First-principles data

Within DFT-r2SCAN, an O atom (of a hydroxyl; neighbours In at 2.14 Å (which has 5 O), In at 2.27 Å (6 O), In at 2.42 Å (6 O); H at 1.015 Å; 1.02 Å from the defect) at interstitial H (charge +1; as a hydroxyl; nearest metals In at 2.5 Å, In at 2.6 Å, In at 2.7 Å, In at 2.8 Å and In at 2.9 Å) in In2O3 in the amorphous state (remark: such values missed their lab check; a learned potential made the glass) is found to have a quadrupole coupling C_Q of ¹⁷O of -3.53 MHz and a field-gradient asymmetry η of 0.33. An O atom (bonded to 1 Ga and 2 Zn at 1.79 to 1.99 Å) in amorphous Ga-Zn mixed oxide with a molar Ga-to-Zn ratio of 1:1 (quenched, defect-free, sample ID 3) was studied in HSE06 on r2SCAN geometries (remark: such values missed their lab check; a learned potential made the glass), where its quadrupole coupling C_Q of ¹⁷O equals 3.84 MHz. Within LAK on r2SCAN geometries, an O atom (neighbours Ga at 1.86 Å (which has 5 O), Ga at 1.87 Å (5 O), In at 2.18 Å (5 O); 3.97 Å from the defect) at interstitial H (charge -1; as H on metal; nearest metals In at 1.8 Å, In at 1.9 Å, Ga at 2.8 Å, In at 3.1 Å and In at 3.4 Å) in amorphous In-Ga oxide (In:Ga = 3:1) (remark: such values missed their lab check; a learned potential made the glass; usually not the lowest form at this charge) is found to have a quadrupole coupling C_Q of ¹⁷O of 5.16 MHz and a field-gradient asymmetry η of 0.34. Within DFT-r2SCAN, an O atom (bonded to 4 In at 2.08 to 2.22 Å) in amorphous In-Ga mixed oxide with a molar In-to-Ga ratio of 2:1 (quenched, defect-free, sample ID 6) (remark: such values missed their lab check; a learned potential made the glass; the sign means little, as η is near 1) is found to have a quadrupole coupling C_Q of ¹⁷O of -1.80 MHz and a field-gradient asymmetry η of 0.96. An O atom (bonded to 1 In and 2 Ga; 3.56 Å from the defect) at an O vacancy holding one H (charge +1; as H on metal; the missing O was bonded to 1 In and 2 Ga; nearest metals Ga at 1.8 Å, In at 2.2 Å, Ga at 2.5 Å, Ga at 3.4 Å and Ga at 3.8 Å) in amorphous In-Ga-Zn oxide (In:Ga:Zn = 2:3:1) was studied in DFT-r2SCAN (remark: such values missed their lab check; a learned potential made the glass), where its quadrupole coupling C_Q of ¹⁷O equals 4.93 MHz and its field-gradient asymmetry η equals 0.50. An O atom (bonded to 1 Ga and 2 Zn at 1.81 to 1.98 Å) in amorphous phase of In-Ga-Zn-O with 1:4:1 cation stoichiometry (quenched, defect-free, sample ID 5) was studied in DFT-r2SCAN (remark: such values missed their lab check; a learned potential made the glass; the sign means little, as η is near 1), where its quadrupole coupling C_Q of ¹⁷O equals -4.80 MHz and its field-gradient asymmetry η equals 0.97. An O atom (bonded to 2 Ga and 1 Zn; 3.55 Å from the defect) at an O vacancy holding one H (charge -1; as H on metal; the missing O was bonded to 1 In, 1 Ga and 2 Zn; nearest metals Zn at 1.5 Å, Ga at 1.7 Å, Zn at 2.0 Å, In at 2.6 Å and Ga at 3.5 Å) in amorphous phase of In-Ga-Zn-O with 1:3:6 cation stoichiometry was studied in DFT-r2SCAN (remark: such values missed their lab check; a learned potential made the glass; metals trap two of the electrons, and in HSE06 such forms are almost never as stable as charge +1), where its quadrupole coupling C_Q of ¹⁷O equals 4.90 MHz and its field-gradient asymmetry η equals 0.74. An O atom (bonded to 2 Ga and 1 Zn; 3.39 Å from the defect) at interstitial H (charge -1; as a hydroxyl; nearest metals Ga at 2.5 Å, Ga at 2.7 Å, Ga at 3.1 Å, Ga at 3.3 Å and Ga at 3.3 Å) in amorphous Ga-Zn oxide (Ga:Zn = 2:1) was studied in LAK on r2SCAN geometries (remark: such values missed their lab check; a learned potential made the glass; metals trap two of the electrons; includes a lasting rearrangement of the glass), where its quadrupole coupling C_Q of ¹⁷O equals 5.02 MHz. Within HSE06 on r2SCAN geometries, an O atom (bonded to 2 In and 2 Zn; 2.90 Å from the defect) at an O vacancy holding two H (charge +2; as one H on metal and a hydroxyl; the missing O was bonded to 1 In and 3 Zn; nearest metals Zn at 1.9 Å, Zn at 2.0 Å, In at 2.2 Å, Zn at 2.2 Å and Zn at 2.8 Å) in amorphous In-Zn oxide (In:Zn = 1:2) (remark: such values missed their lab check; a learned potential made the glass; the sign means little, as η is near 1) is found to have a quadrupole coupling C_Q of ¹⁷O of -2.76 MHz. Within HSE06 on r2SCAN geometries, an O atom (bonded to 2 In and 2 Zn; 3.64 Å from the defect) at interstitial H (charge -1; as a hydroxyl; nearest metals In at 2.4 Å, In at 2.5 Å, Zn at 2.6 Å, Zn at 2.8 Å and In at 3.0 Å) in amorphous In-Zn mixed oxide with a molar In-to-Zn ratio of 1:3 (remark: such values missed their lab check; a learned potential made the glass; it may ionize in a larger cell; metals trap two of the electrons, and in HSE06 such forms are almost never as stable as charge +1) is found to have a quadrupole coupling C_Q of ¹⁷O of 3.76 MHz. Within HSE06 on r2SCAN geometries, an O atom (bonded to 1 In and 3 Zn; to 1 In and 2 Zn without the defect; 3.79 Å from the defect) at an O vacancy (charge +2; the missing O was bonded to 2 In and 2 Zn; nearest metals Zn at 2.3 Å, Zn at 2.4 Å, In at 2.4 Å, In at 2.7 Å and Zn at 2.9 Å) in amorphous In-Zn oxide (In:Zn = 1:5) (remark: such values missed their lab check; a learned potential made the glass) is found to have a quadrupole coupling C_Q of ¹⁷O of 4.63 MHz. An O atom (neighbours Ga at 1.90 Å (which has 4 O), Ga at 1.97 Å (3 O), In at 2.12 Å (6 O); 2.34 Å from the defect) at an O vacancy with one H 2.9 Å away (charge -1; as H on metal; the missing O was bonded to 4 Ga; the metals nearest to the vacant site are Ga at 1.4 Å, Ga at 1.5 Å, Ga at 2.4 Å, Ga at 3.5 Å and Ga at 3.8 Å) in amorphous In-Ga mixed oxide with a molar In-to-Ga ratio of 1:5 was studied in LAK on r2SCAN geometries (remark: such values missed their lab check; a learned potential made the glass; metals trap two of the electrons, and in HSE06 such forms are almost never as stable as charge +1), where its quadrupole coupling C_Q of ¹⁷O equals 6.15 MHz and its field-gradient asymmetry η equals 0.53. Within DFT-r2SCAN, an O atom (bonded to 1 Ga and 3 Zn at 1.87 to 2.06 Å) (the higher in coupling of 2 such) in amorphous Ga-Zn mixed oxide with a molar Ga-to-Zn ratio of 1:2 (quenched, defect-free, sample ID 6) (remark: such values missed their lab check; a learned potential made the glass) is found to have a quadrupole coupling C_Q of ¹⁷O of 3.10 MHz and a field-gradient asymmetry η of 0.69. An O atom (neighbours Zn at 2.10 Å (which has 4 O), In at 2.11 Å (4 O), In at 2.11 Å (6 O), In at 2.32 Å (6 O); 2.59 Å from the defect) at interstitial H (charge -1; as H on metal; nearest metals Zn at 1.9 Å, In at 2.0 Å, Zn at 2.1 Å, Zn at 2.8 Å and In at 3.3 Å) in amorphous In-Zn mixed oxide with a molar In-to-Zn ratio of 2:1 was studied in LAK on r2SCAN geometries (remark: such values missed their lab check; a learned potential made the glass; usually not the lowest form at this charge), where its quadrupole coupling C_Q of ¹⁷O equals 2.30 MHz and its field-gradient asymmetry η equals 0.56. Within HSE06 on r2SCAN geometries, an O atom (bonded to 1 In, 2 Ga and 2 Zn; to 1 In, 1 Ga and 2 Zn without the defect; 2.32 Å from the defect) at an O vacancy (charge +2; the missing O was bonded to 2 Ga and 1 Zn; nearest metals Ga at 2.0 Å, Zn at 2.2 Å, Ga at 2.2 Å, Ga at 2.9 Å and Ga at 2.9 Å) in amorphous phase of In-Ga-Zn-O with 1:3:2 cation stoichiometry (remark: such values missed their lab check; a learned potential made the glass) is found to have a quadrupole coupling C_Q of ¹⁷O of -1.08 MHz. An O atom (bonded to 3 In; to 4 In without the defect; 2.07 Å from the defect) at interstitial H (charge -1; as a hydroxyl; nearest metals In at 2.5 Å, In at 2.5 Å, In at 2.6 Å, In at 2.9 Å and In at 2.9 Å) in amorphous In-Zn mixed oxide with a molar In-to-Zn ratio of 5:1 was studied in HSE06 on r2SCAN geometries (remark: such values missed their lab check; a learned potential made the glass; the structure isn't a minimum in HSE06; it may ionize in a larger cell; metals trap two of the electrons, and in HSE06 such forms are almost never as stable as charge +1; includes a lasting rearrangement of the glass), where its quadrupole coupling C_Q of ¹⁷O equals 5.97 MHz. Within DFT-r2SCAN, an O atom (bonded to 2 In and 2 Zn; 2.54 Å from the defect) at interstitial H (charge -1; as H on metal; nearest metals In at 1.9 Å, In at 2.5 Å, In at 2.5 Å, Zn at 2.5 Å and Ga at 2.7 Å) in amorphous phase of In-Ga-Zn-O with 2:1:3 cation stoichiometry (remark: such values missed their lab check; a learned potential made the glass; usually not the lowest form at this charge) is found to have a quadrupole coupling C_Q of ¹⁷O of 1.99 MHz and a field-gradient asymmetry η of 0.77. An O atom (bonded to 2 In and 1 Ga; 3.16 Å from the defect) at an O vacancy (charge 0; the missing O was bonded to 2 In, 1 Ga and 1 Zn; nearest metals Zn at 1.7 Å, Ga at 1.7 Å, In at 2.4 Å, In at 2.4 Å and Ga at 3.3 Å) in amorphous phase of In-Ga-Zn-O with 4:1:1 cation stoichiometry was studied in LAK on r2SCAN geometries (remark: such values missed their lab check; a learned potential made the glass), where its quadrupole coupling C_Q of ¹⁷O equals 4.91 MHz. An O atom (bonded to 3 In and 1 Zn at 2.06 to 2.22 Å) in amorphous In-Zn mixed oxide with a molar In-to-Zn ratio of 1:1 (quenched, defect-free, sample ID 6) was studied in DFT-r2SCAN (remark: such values missed their lab check; a learned potential made the glass), where its quadrupole coupling C_Q of ¹⁷O equals -1.56 MHz and its field-gradient asymmetry η equals 0.54. An O atom (neighbours Ga at 1.86 Å (which has 4 O), Ga at 1.96 Å (4 O), Zn at 2.06 Å (5 O), Ga at 2.13 Å (6 O); 2.61 Å from the defect) at an O vacancy holding one H (charge +1; as H on metal; the missing O was bonded to 3 Ga; nearest metals Ga at 1.8 Å, Ga at 2.1 Å, Ga at 2.9 Å, Ga at 3.1 Å and Ga at 3.7 Å) in amorphous Ga-Zn mixed oxide with a molar Ga-to-Zn ratio of 5:1 was studied in LAK on r2SCAN geometries (remark: such values missed their lab check; a learned potential made the glass; includes a lasting rearrangement of the glass), where its quadrupole coupling C_Q of ¹⁷O equals 2.75 MHz and its field-gradient asymmetry η equals 0.56. An O atom (bonded to 3 Zn; to 1 Ga and 3 Zn without the defect; 3.71 Å from the defect) at interstitial H (charge +1; as a hydroxyl; nearest metals Zn at 2.6 Å, Zn at 2.6 Å, Zn at 2.7 Å, Zn at 3.1 Å and Ga at 3.4 Å) in amorphous Ga-Zn oxide (Ga:Zn = 1:5) was studied in LAK on r2SCAN geometries (remark: such values missed their lab check; a learned potential made the glass; includes a lasting rearrangement of the glass), where its quadrupole coupling C_Q of ¹⁷O equals 4.55 MHz. An O atom (bonded to 1 In and 2 Ga at 1.80 to 2.14 Å) in amorphous In-Ga mixed oxide with a molar In-to-Ga ratio of 1:2 (quenched, defect-free, sample ID 8) was studied in HSE06 on r2SCAN geometries (remark: such values missed their lab check; a learned potential made the glass), where its quadrupole coupling C_Q of ¹⁷O equals 4.96 MHz. Within HSE06 on r2SCAN geometries, an O atom (bonded to 1 In, 1 Ga and 1 Zn; 3.07 Å from the defect) at an O vacancy (charge 0; the missing O was bonded to 1 In and 2 Zn; nearest metals Zn at 1.6 Å, Zn at 1.6 Å, In at 2.1 Å, Zn at 2.8 Å and In at 3.0 Å) in amorphous phase of In-Ga-Zn-O with 1:1:2 cation stoichiometry (remark: such values missed their lab check; a learned potential made the glass) is found to have a quadrupole coupling C_Q of ¹⁷O of 5.21 MHz. An O atom (bonded to 1 In and 2 Ga; 3.15 Å from the defect) at an O vacancy with one H 3.4 Å away (charge -1; as H on metal; the missing O was bonded to 3 In and 1 Zn; the metals nearest to the vacant site are Ga at 1.6 Å, In at 1.7 Å, In at 2.4 Å, Zn at 3.0 Å and In at 3.6 Å) in amorphous phase of In-Ga-Zn-O with 2:1:1 cation stoichiometry was studied in LAK on r2SCAN geometries (remark: such values missed their lab check; a learned potential made the glass; metals trap two of the electrons, and in HSE06 such forms are almost never as stable as charge +1; the sign means little, as η is near 1), where its quadrupole coupling C_Q of ¹⁷O equals -4.49 MHz. An O atom (bonded to 2 Ga and 1 Zn; 2.82 Å from the defect) at interstitial H (charge -1; as a hydroxyl; nearest metals Ga at 2.2 Å, Zn at 2.4 Å, Zn at 2.5 Å, Ga at 2.5 Å and Zn at 2.6 Å) in amorphous In-Ga-Zn oxide (In:Ga:Zn = 1:2:1) was studied in HSE06 on r2SCAN geometries (remark: such values missed their lab check; a learned potential made the glass; metals trap two of the electrons, and in HSE06 such forms are almost never as stable as charge +1; includes a lasting rearrangement of the glass), where its quadrupole coupling C_Q of ¹⁷O equals 5.58 MHz.